First-principles data

## Ti4CN (Cmmm)
DFT-LDA results
unit-cell parameter a: 6.930 angstrom
lattice parameter b: 6.937 angstrom
c lattice constant: 3.036 angstrom